DFT results

Within HSEsol, NiC$_2$N$_2$SeS (space group No. 8) (remark: doubtful: it includes the strain energy of another functional's geometry) is found to have an enthalpy of mixing ΔH$_{mix}$ from the C2/m end members NiC$_2$N$_2$S$_2$ and NiC$_2$N$_2$Se$_2$ of 3.003 meV atom⁻¹.